First-principles data

## ordered Zr0.5Ti0.5GeO4 in Cm, neutral hydrogen at an interstitial site (H_i), 36-atom cell, from the pure elements
vdW-DF-cx results
remark: doubtful: it includes the strain energy of another functional's geometry
defect formation energy: 0.91 eV